Simulation summary

Q: What does r2SCAN+rVV10 give for Ba2AlSbTe5 (Cmc21)?
A: The energy of formation is -1.15 eV/atom.

Q: What does DFT (r2SCAN) give for Re4Si7 (No. 8)?
A: The energy of formation is -0.42 eV/atom.

Task: estimate the DFT (r2SCAN) result for Cu5AuGe2 (No. 139).
Answer: energy of formation 0.09 eV/atom

Q: What does DFT (r2SCAN) give for Pd5Sb2Te2 (No. 12)?
A: The energy of formation is -0.32 eV/atom.

Q: What does DFT (r2SCAN) give for TlReF6 (No. 166)?
A: The energy of formation is -2.30 eV/atom.

Q: What does r2SCAN+rVV10 give for CsK3Tl2Cl6 (No. 12)?
A: The energy of formation is -1.91 eV/atom.

Task: estimate the DFT (r2SCAN) result for Y3ScAu4 (No. 123).
Answer: energy of formation -0.89 eV/atom

Task: estimate the DFT (r2SCAN) result for Rb3La2YO6 (No. 12).
Answer: energy of formation -2.86 eV/atom

Q: What does r2SCAN+U+rVV10 give for K2MnI5 (No. 107)?
A: The energy of formation is -1.06 eV/atom.

Q: What does r2SCAN+rVV10 give for LiPaCl6 (C2/m)?
A: The energy of formation is -2.16 eV/atom.

Task: estimate the r2SCAN+rVV10 result for HCl phase III.
Answer: energy of formation -0.63 eV/atom

Q: What does DFT (r2SCAN) give for NbCuZn11 (C2/m)?
A: The energy of formation is -0.06 eV/atom.

Task: estimate the DFT (r2SCAN) result for Pd8Cu2Si (No. 12).
Answer: energy of formation -0.21 eV/atom

Task: estimate the r2SCAN+rVV10 result for Cd2I3Br (No. 25).
Answer: energy of formation -0.75 eV/atom

Q: What does DFT (r2SCAN) give for Y2ZnSi3 (No. 44)?
A: The energy of formation is -0.72 eV/atom.

Task: estimate the DFT (r2SCAN) result for CaLa3Sn2 (No. 72).
Answer: energy of formation -0.73 eV/atom

Q: What does r2SCAN+rVV10 give for Na4Ce3MnSe8 (No. 166)?
A: The energy of formation is -1.70 eV/atom.

Q: What does DFT (r2SCAN) give for Rb2Ni3S4 (No. 194)?
A: The energy of formation is -0.88 eV/atom.

Task: estimate the r2SCAN+rVV10 result for TlScSnTe3 (P21/m).
Answer: energy of formation -0.78 eV/atom

Q: What does r2SCAN+rVV10 give for CsRb2InP2 (No. 72)?
A: The energy of formation is -0.50 eV/atom.

Q: What does DFT (r2SCAN) give for Eu2AlTiO6 (No. 14)?
A: The energy of formation is -3.44 eV/atom.

Task: estimate the DFT (r2SCAN) result for K3CeF7 (No. 8).
Answer: energy of formation -3.52 eV/atom

Task: estimate the DFT (r2SCAN) result for Ti6AlGe3 (Cmcm).
Answer: energy of formation -0.60 eV/atom

Task: estimate the r2SCAN+rVV10 result for TlIO2Cl2 (No. 63).
Answer: energy of formation -0.55 eV/atom